Simulation summary

crystal  system  theory  remark  result
reaction Si3H8* + Cl* → SiH3SiH2SiH2* + HCl* on Sc/Si-terminated ScSi(010) (axes c < a < b)  -  rev-vdW-DF2  this method missed its lab check; the program warned about an electronic state; freeing the products takes more than this barrier; only an estimate, as no saddle converged; a reactant or product has no intact minimum  E$_{act}$ vs. separately adsorbed reactants 2.16 eV
amorphous InGaZnO4 of low density (5.24 g/cm³)  In atom (bonded to 5 O at 2.03 to 2.18 Å), defect-free, quenched sample 4  r2SCAN with semicore states  such values missed their lab check, which had only other elements; a learned potential made the glass  C_Q (e²qQ/h) of ¹¹⁵In -172 MHz